DFT results

According to optPBE-vdW, aluminum incorporated on the germanium sublattice (Al(Ge)) (6-fold site) in V₁₀Ge₇ in P3̄1m (14.3% Al) has a density of states within about 0.4 eV of the Fermi energy of 0.792 states/eV per atom.
At the r²SCAN level, Ti₃Nb₃Ir₂ in Pmm2 shows a length of lattice vector a of 5.075 Å, a unit-cell parameter b of 5.088 Å and a c of 5.049 Å.
According to GGA-PBEsol, Fe substituting for V in tetragonal LaVO4 in I41/amd (1 in 6) has a net spin magnetic moment per cell of 3 μB and a maximum local spin moment of 1.972 μB.
At the vdW-DF3-opt2 level, lead incorporated on the gallium sublattice (Pb(Ga)) (next to 3 Cu and 3 Ni) in Zr₂Ni₃CuGa₂ in P3m1 (1 in 8) shows a density of states within about 0.4 eV of the Fermi energy of 0.600 states/eV per atom.
According to HSE, silicon incorporated on the nitrogen sublattice (Si(N)) (6-fold site) in ordered Mg₂.₅Zn₀.₅N₂ in Pmmn (1 in 16) (remark: doubtful: it includes the strain energy of another functional's geometry) has a ΔE_sub of 4.16 eV.
At the optPBE-vdW level, mercury incorporated on the zinc sublattice (Hg(Zn)) in Y₄CuZn₂Ga in R3̄m (1 in 8) shows a density of states within about 0.4 eV of the Fermi energy of 0.866 states/eV per atom.
According to HSE, Cd substituting for Hg (site 1 of 2) in Hg in P63/mmc (2.78% Cd) has a calculated E_LUMO − E_HOMO of 0.000 eV.
At the rev-vdW-DF2 level, gallium incorporated on the silicon sublattice (Ga(Si)) (6-fold site) in BaAu₆Si₈ in R3̄ (1 in 16) (remark: doubtful: it includes the strain energy of another functional's geometry) shows a ΔE_sub of 0.10 eV.
At the MACE-MPA-0 (machine-learned potential) level, BaLaO2I in I4mm shows an average volume per atom of 26.6 Å^3/atom.
According to OFR2, a neutral vacant gold site (Va(Au)) in Ni₂AuInSb in P3m1 (45-atom cell) has a density of states within about 0.4 eV of the Fermi energy of 0.463 states/eV per atom.
At the HSE level, O substituting for N (next to 3 In and 3 Sc) in ScInN2 in C2/c (1 in 16) (remark: doubtful: it includes the strain energy of another functional's geometry) shows a ΔE_sub of -1.71 eV.
According to GGA-PBEsol, the (001) surface of cubic CaZrF6 in Fm-3m (12.8 Å film) has a conduction band minimum below the vacuum level of 2.82 eV.
According to BEEF-vdW, the (10-10) surface of TiMoC2 in R-3m (4.4 Å film) (remark: doubtful: it includes the strain energy of another functional's geometry) has a surface energy σ of 3.36 J/m2.
At the r²SCAN level, CaPd₄Zn₂ in I4/mmm shows a calculated energy gap of 0.00 eV.
According to r²SCAN+D3(BJ), a 2D form of TaNiTe₂ in Pmna (2 layers) has a density of states within about 0.2 eV of the Fermi energy of 0.462 states/eV per atom.
According to PET-OMat-S (machine-learned potential), In₂Al₃P₄Sb in Cm has a softest optical mode frequency at q = 0 (negative if unstable) of 56.42 cm^-1.
At the HSE level, the (112̄0) surface plane of Ti₄AlC₂S in P6̄m2 (4.7 Å film) shows a calculated energy gap of 0.00 eV.
According to GGA-PBEsol, Sn₃Ge₂Si in I4̄m2 has a calculated energy gap of 0.00 eV.
At the r²SCAN+rVV10 level, chlorine incorporated on the selenium sublattice (Cl(Se)) (site 1 of 4) in YPSe₄ in P1̄ (1 in 16) shows a net spin magnetic moment per cell of 1 μB and a maximum local spin moment of 0.247 μB.
At the GGA-PBEsol level, Cd substituting for Al in a sheet of MgAl2Se4 (1 in 8) shows a ΔE_sub of 1.40 eV.
At the r²SCAN level, lithium incorporated on the bismuth sublattice (Li(Bi)) in rhombohedral BiAlO₃ (1 in 8) shows a ΔE_sub of 1.66 eV.
According to rMS-RPBEl, Bi₄S₃OTe₂ in C222 (remark: doubtful: it includes the strain energy of another functional's geometry) has an E_form of -0.10 eV/atom.
According to GGA-PBEsol, CaY₂O₄ in Fd3̄m has an E_form of -3.43 eV/atom.
According to LDA, the (110) surface of La3Ni3Ge2 in Cmcm (7.8 Å film) (remark: doubtful: it includes the strain energy of another functional's geometry) has a surface energy σ of 1.18 J/m2.